Simulation summary

compound	symmetry	functional	result
stannite Cu2ZnGeTe4	-	r²SCAN+rVV10	Te-site Vzz 43.7 ×10²¹ V/m²; η of the EFG at Te 0.40
Ir2Zn5Ga	Immm	r²SCAN	Ga-site Vzz 20.2 ×10²¹ V/m²; η of the EFG at Ga 0.57; absolute value of the nuclear quadrupole coupling constant of gallium 83.5 MHz; highest Ga NQR frequency 44.0 MHz